Calculated properties

| Compound | Space group | Method | Remark | Result |
|---|---|---|---|---|
| BeHgGeS4 | I-4 | SevenNet-0 (machine-learned potential) | - | G$_{VRH}$ 19.59 GPa; VRH-averaged elastic modulus E 50.75 GPa; elastic stiffness coefficient c$_{11}$ 60.36 GPa; elastic stiffness coefficient c$_{12}$ 29.12 GPa; elastic stiffness coefficient c$_{13}$ 34.37 GPa; elastic stiffness coefficient c$_{33}$ 55.60 GPa |
| H$_5$NCl$_2$ | Imm2 | PBEsol+D3(BJ) | - | G$_{VRH}$ 5.77 GPa; VRH-averaged elastic modulus E 15.55 GPa; VRH Poisson's ratio 0.347 |
| Rh$_3$CaSiGe | P-6m2 | HSE06 | - | G$_{VRH}$ 86.78 GPa; VRH-averaged elastic modulus E 220.4 GPa; elastic stiffness coefficient c$_{11}$ 247.7 GPa; elastic stiffness coefficient c$_{12}$ 75.87 GPa; elastic stiffness coefficient c$_{13}$ 123.8 GPa; elastic stiffness coefficient c$_{33}$ 326.1 GPa |
| InRbO$_2$ | R-3m | PBEsol | - | G$_{VRH}$ 48.37 GPa; VRH-averaged elastic modulus E 124.0 GPa; elastic stiffness coefficient c$_{11}$ 175.4 GPa; elastic stiffness coefficient c$_{12}$ 71.40 GPa; elastic stiffness coefficient c$_{13}$ 47.96 GPa |
| ScRbPH | P6$_3$mc | PET-OMAD-S+D3(BJ) (machine-learned potential) | - | G$_{VRH}$ 12.99 GPa; VRH-averaged elastic modulus E 34.57 GPa; elastic stiffness coefficient c$_{11}$ 50.56 GPa; elastic stiffness coefficient c$_{12}$ 33.05 GPa; elastic stiffness coefficient c$_{13}$ 23.44 GPa; elastic stiffness coefficient c$_{33}$ 46.74 GPa |
| K2Cd2OSe2 | C2/m | MACE-MPA-0 (machine-learned potential) | - | G$_{VRH}$ 11.64 GPa; VRH-averaged elastic modulus E 29.70 GPa; maximum zone-centre phonon frequency ω$_{max}$ of the modelled cell 512.4 cm-1; VRH Poisson's ratio 0.276; aggregate compressional wave velocity V$_P$ 2.980 km s⁻¹; isotropic aggregate V$_S$ 1.659 km s⁻¹ |
| CdHgSTe | R3m | PET-OMAD-S (machine-learned potential) | - | G$_{VRH}$ 12.38 GPa; VRH-averaged elastic modulus E 34.07 GPa; elastic stiffness coefficient c$_{11}$ 67.36 GPa; elastic stiffness coefficient c$_{12}$ 35.32 GPa; elastic stiffness coefficient c$_{13}$ 31.81 GPa; elastic stiffness coefficient c$_{33}$ 80.35 GPa |
| Sr2Cd2In6O12Te | Fmm2 | SevenNet-0 (machine-learned potential) | - | G$_{VRH}$ 12.56 GPa; VRH-averaged elastic modulus E 34.97 GPa; maximum zone-centre phonon frequency ω$_{max}$ of the modelled cell 601.2 cm-1; VRH Poisson's ratio 0.393; aggregate compressional wave velocity V$_P$ 3.954 km s⁻¹; isotropic aggregate V$_S$ 1.663 km s⁻¹ |
| Hg$_2$Pb$_4$Se$_3$Te$_3$ | Cm | SevenNet-l3i5 (machine-learned potential) | doubtful: the cell is unstable against strain in DFT | G$_{VRH}$ 11.98 GPa; VRH-averaged elastic modulus E 29.02 GPa; VRH Poisson's ratio 0.211; aggregate compressional wave velocity V$_P$ 2.015 km s⁻¹; isotropic aggregate V$_S$ 1.219 km s⁻¹; elastic Debye temperature θ$_D$ 126.7 K |
| Sn$_2$As$_2$Te$_5$ | P-3m1 | rVV10 | - | G$_{VRH}$ 24.57 GPa; VRH-averaged elastic modulus E 61.07 GPa; elastic stiffness coefficient c$_{11}$ 79.70 GPa; elastic stiffness coefficient c$_{12}$ 20.57 GPa; elastic stiffness coefficient c$_{13}$ 28.12 GPa |
| ZrNbAl2Ga2 | Imm2 | PET-MAD-S 1.6 (machine-learned potential) | - | G$_{VRH}$ 87.58 GPa; VRH-averaged elastic modulus E 214.3 GPa; maximum zone-centre phonon frequency ω$_{max}$ of the modelled cell 494.0 cm-1; energy of mixing ΔE$_{mix}$ (reference states: ZrNbAl$_4$ and ZrNbGa$_4$, both in space group F-43m) -23.98 meV atom⁻¹; VRH Poisson's ratio 0.223; aggregate compressional wave velocity V$_P$ 6.164 km s⁻¹ |
| IrNaRb$_2$O$_6$ | Fm-3m | PBEsol | - | G$_{VRH}$ 26.40 GPa; VRH-averaged elastic modulus E 66.37 GPa; elastic stiffness coefficient c$_{11}$ 82.54 GPa; elastic stiffness coefficient c$_{12}$ 27.05 GPa; elastic stiffness coefficient c$_{44}$ 25.53 GPa |
| InAl4As4Bi | R3m | PBEsol | - | G$_{VRH}$ 30.43 GPa; VRH-averaged elastic modulus E 78.09 GPa; elastic stiffness coefficient c$_{11}$ 105.1 GPa; elastic stiffness coefficient c$_{12}$ 40.64 GPa; elastic stiffness coefficient c$_{13}$ 33.03 GPa; elastic stiffness coefficient c$_{33}$ 116.7 GPa |
| MnV$_3$Hf$_2$ | R-3m | PET-OMat-S (machine-learned potential) | - | G$_{VRH}$ 45.02 GPa; VRH-averaged elastic modulus E 123.1 GPa; elastic stiffness coefficient c$_{11}$ 211.1 GPa; elastic stiffness coefficient c$_{12}$ 117.4 GPa; elastic stiffness coefficient c$_{13}$ 122.2 GPa; elastic stiffness coefficient c$_{33}$ 247.4 GPa |
| Ru$_3$As$_{10}$P$_2$ | P-1 | SevenNet-l3i5 (machine-learned potential) | - | G$_{VRH}$ 34.34 GPa; VRH-averaged elastic modulus E 93.29 GPa; maximum zone-centre phonon frequency ω$_{max}$ of the modelled cell 326.7 cm-1; energy of mixing ΔE$_{mix}$ (reference states: RuP$_4$ and RuAs$_4$, both in space group P-1) 21.64 meV atom⁻¹; VRH Poisson's ratio 0.358; aggregate compressional wave velocity V$_P$ 4.873 km s⁻¹ |
| Pb$_3$Si$_5$ | Cm | LDA | - | G$_{VRH}$ 39.47 GPa; VRH-averaged elastic modulus E 97.94 GPa; maximum zone-centre phonon frequency ω$_{max}$ of the modelled cell 483.0 cm-1; VRH Poisson's ratio 0.241; aggregate compressional wave velocity V$_P$ 4.290 km s⁻¹; isotropic aggregate V$_S$ 2.507 km s⁻¹ |
| CaSrBa$_2$S$_4$ | Cmmm | SevenNet-l3i5 (machine-learned potential) | - | G$_{VRH}$ 23.03 GPa; VRH-averaged elastic modulus E 59.19 GPa; maximum zone-centre phonon frequency ω$_{max}$ of the modelled cell 246.8 cm-1; energy of mixing ΔE$_{mix}$ (reference states: Sr$_3$CaS$_4$ and Ba$_3$CaS$_4$, both in space group Cmmm) 41.56 meV atom⁻¹; VRH Poisson's ratio 0.285; aggregate compressional wave velocity V$_P$ 4.577 km s⁻¹ |
| Sn$_2$PbSe$_3$ | P-3m1 | r2SCAN | - | G$_{VRH}$ 31.08 GPa; VRH-averaged elastic modulus E 77.71 GPa; elastic stiffness coefficient c$_{11}$ 90.77 GPa; elastic stiffness coefficient c$_{12}$ 25.29 GPa; elastic stiffness coefficient c$_{13}$ 39.02 GPa; elastic stiffness coefficient c$_{33}$ 78.36 GPa |
| In3Pb | Pm-3m | BEEF-vdW | - | G$_{VRH}$ 7.53 GPa; VRH-averaged elastic modulus E 20.88 GPa; elastic stiffness coefficient c$_{11}$ 36.37 GPa; elastic stiffness coefficient c$_{12}$ 27.68 GPa; elastic stiffness coefficient c$_{44}$ 10.88 GPa; VRH Poisson's ratio 0.386 |
| In$_2$Ti$_6$O | P4/mmm | MACE-MPA-0 (machine-learned potential) | - | G$_{VRH}$ 51.04 GPa; VRH-averaged elastic modulus E 134.8 GPa; elastic stiffness coefficient c$_{11}$ 168.7 GPa; elastic stiffness coefficient c$_{12}$ 102.2 GPa; elastic stiffness coefficient c$_{13}$ 110.9 GPa; elastic stiffness coefficient c$_{33}$ 145.7 GPa |
| AlAgF$_6$ | R-3 | SevenNet-0 (machine-learned potential) | - | G$_{VRH}$ 21.61 GPa; VRH-averaged elastic modulus E 52.86 GPa; elastic stiffness coefficient c$_{11}$ 53.94 GPa; elastic stiffness coefficient c$_{12}$ 3.78 GPa; elastic stiffness coefficient c$_{13}$ 30.48 GPa; elastic stiffness coefficient c$_{33}$ 76.14 GPa |
| ZrCd$_6$O$_8$ | Fm-3m | MACE-MPA-0 (machine-learned potential) | - | G$_{VRH}$ 41.51 GPa; VRH-averaged elastic modulus E 110.5 GPa; elastic stiffness coefficient c$_{11}$ 155.2 GPa; elastic stiffness coefficient c$_{12}$ 86.55 GPa; elastic stiffness coefficient c$_{44}$ 47.10 GPa; VRH Poisson's ratio 0.332 |
| Zr$_2$HfSe$_3$S$_3$ | P1 | PET-OMat-S+D3(BJ) (machine-learned potential) | - | G$_{VRH}$ 28.04 GPa; VRH-averaged elastic modulus E 68.44 GPa; maximum zone-centre phonon frequency ω$_{max}$ of the modelled cell 310.4 cm-1; energy of mixing ΔE$_{mix}$ (reference states: HfZr$_2$Se$_6$ and HfZr$_2$S$_6$, both in space group P-31m) 2.781 meV atom⁻¹; VRH Poisson's ratio 0.220 |
| Hg$_4$Se$_3$Te | Cm | MACE-MPA-0 (machine-learned potential) | - | G$_{VRH}$ 12.84 GPa; VRH-averaged elastic modulus E 34.61 GPa; VRH Poisson's ratio 0.348; aggregate compressional wave velocity V$_P$ 2.721 km s⁻¹; isotropic aggregate V$_S$ 1.314 km s⁻¹; elastic Debye temperature θ$_D$ 137.7 K |
| Cd2InBiO6 | R3 | PBEsol | - | G$_{VRH}$ 53.48 GPa; VRH-averaged elastic modulus E 142.3 GPa; elastic stiffness coefficient c$_{11}$ 244.0 GPa; elastic stiffness coefficient c$_{12}$ 131.8 GPa; elastic stiffness coefficient c$_{13}$ 96.52 GPa; elastic stiffness coefficient c$_{33}$ 163.7 GPa |
| In2AlGaSe6 | P1 | MACE-MPA-0 (machine-learned potential) | - | G$_{VRH}$ 15.07 GPa; VRH-averaged elastic modulus E 37.88 GPa; maximum zone-centre phonon frequency ω$_{max}$ of the modelled cell 365.2 cm-1; VRH Poisson's ratio 0.257; aggregate compressional wave velocity V$_P$ 3.147 km s⁻¹; isotropic aggregate V$_S$ 1.801 km s⁻¹ |
| BiYMg$_2$O$_6$ | R3 | PBEsol | - | G$_{VRH}$ 69.03 GPa; VRH-averaged elastic modulus E 175.2 GPa; elastic stiffness coefficient c$_{11}$ 236.7 GPa; elastic stiffness coefficient c$_{12}$ 103.5 GPa; elastic stiffness coefficient c$_{13}$ 73.24 GPa |
| Sn$_2$ZnPbSe$_4$ | Pmmm | MACE-MPA-0 (machine-learned potential) | - | G$_{VRH}$ 14.02 GPa; VRH-averaged elastic modulus E 38.50 GPa; VRH Poisson's ratio 0.373; aggregate compressional wave velocity V$_P$ 3.245 km s⁻¹; isotropic aggregate V$_S$ 1.461 km s⁻¹; elastic Debye temperature θ$_D$ 165.4 K |
| GaTlCl$_2$F$_4$ | C2/m | PBEsol | - | G$_{VRH}$ 20.29 GPa; VRH-averaged elastic modulus E 47.82 GPa; maximum zone-centre phonon frequency ω$_{max}$ of the modelled cell 495.5 cm-1; VRH Poisson's ratio 0.179; aggregate compressional wave velocity V$_P$ 3.147 km s⁻¹; isotropic aggregate V$_S$ 1.968 km s⁻¹ |
| GaYCO | R-3m | MACE-MPA-0 (machine-learned potential) | - | G$_{VRH}$ 68.00 GPa; VRH-averaged elastic modulus E 174.4 GPa; elastic stiffness coefficient c$_{11}$ 220.6 GPa; elastic stiffness coefficient c$_{12}$ 70.52 GPa; elastic stiffness coefficient c$_{13}$ 95.21 GPa; elastic stiffness coefficient c$_{33}$ 242.6 GPa |
| HgCd$_2$Se$_2$S | Cm | Stillinger-Weber (force field) | - | G$_{VRH}$ 29.16 GPa; VRH-averaged elastic modulus E 74.59 GPa; maximum zone-centre phonon frequency ω$_{max}$ of the modelled cell 355.6 cm-1; VRH Poisson's ratio 0.279; aggregate compressional wave velocity V$_P$ 3.872 km s⁻¹; isotropic aggregate V$_S$ 2.143 km s⁻¹ |
| Zn4AuCu | P4/mmm | PET-MAD-S 1.6 (machine-learned potential) | - | G$_{VRH}$ 28.22 GPa; VRH-averaged elastic modulus E 77.60 GPa; elastic stiffness coefficient c$_{11}$ 107.5 GPa; elastic stiffness coefficient c$_{12}$ 98.63 GPa; elastic stiffness coefficient c$_{13}$ 94.10 GPa; elastic stiffness coefficient c$_{33}$ 156.0 GPa |